Calculated properties

A Zn atom (bonded to 4 O; 3.27 Å from the defect) at interstitial H (charge -1; as H on metal; nearest metals Zn at 1.6 Å, Zn at 1.8 Å, Zn at 3.3 Å, Ga at 3.4 Å and Ga at 3.7 Å) in amorphous InGaZnO4 of low density (5.24 g/cm³) was studied in r²SCAN (remark: not checked against measurements; a learned potential made the glass; usually not the lowest form at this charge; without the cell's charged background, about 0.2 eV higher per unit of positive charge; with the core hole its sign may differ), where its initial-state chemical shift of the Zn 1s binding energy from its mean in the defect-free film equals -0.41 eV and its initial-state Zn 1s core-level shift (CLS) from the same atom's binding energy in the pristine structure equals 0.08 eV.